| crystal | method | VB spin splitting [meV] | VB spin-splitting coefficient α [eV Å] | conduction-band spin splitting Δ_c [meV] | CB spin-splitting coefficient α [eV Å] |
|---|---|---|---|---|---|
| hydromagnesite (Mg5(CO3)4(OH)2·4H2O) | r2SCAN + SOC | 0.00 | 0.00 | 0.00 | 0.00 |